DFT results

Li3HF2 (P3m1) | r2SCAN | electron effective mass 0.84 m_e
CaNbO3 (P-1, triclinic) | r2SCAN | shear modulus 60.5 GPa | Young's modulus 159 GPa | Poisson ratio 0.31 | density 4.61 g/cm³ | hydrostatic bulk modulus 136 GPa | universal anisotropy index 0.49